compound & theory & remark & standard deviation over sites beside voids of the energy as two hydroxyls minus that as the intact molecule [eV] \\
\hline
interstitial H2O (molecular or as 2 OH) in a-In-Ga-Zn-O with In:Ga:Zn = 1:1:2 & DD-PBE0 & a learned potential made the glass; not checked against measurements, and a related check on crystals missed & 0.30 \\